DFT results

LiRuPb₂O₆ (space group R3, rhombohedral) was studied in PBEsol (remark: doubtful), where its energy of formation equals -1.22 eV/atom.
BiPSe₃ (space group P2₁/m, monoclinic) was studied in AM05, where its energy of formation equals -0.16 eV/atom.